First-principles data

Compound & Symmetry & System & Method & Result \\
\hline
GeSi$_3$Ti$_2$ & No. 13 & (001) plane strained biaxially by -1% & LDA & density of states within about 0.4 eV of the Fermi energy 0.355 states/eV per atom \\
AsGa$_3$NP & No. 8 & (001) plane strained biaxially by +0.5% & GGA-PBEsol & density of states within about 0.4 eV of the Fermi energy 0.033 states/eV per atom; strain-induced change in total energy 0.434 meV per atom; mean in-plane normal stress in the tension-positive convention 0.856 GPa \\